Calculated properties

crystal	system	method	remark	ε(+4/+3) − E_VBM, a-InGaZnO4 [eV]
an O vacancy with added SH near the interface of amorphous SiO2 on amorphous InGaZnO4	1.3 Å into the amorphous InGaZnO4 from interface 1	DFT (r2SCAN)	one site in one model; a metastable level in HSE06; the glass itself may hold the carrier; the passivant doesn't stay bonded at the defect; includes a wider rearrangement of the stack; an unsure charge correction; the same calculation in HSE06 missed its lab check	0.00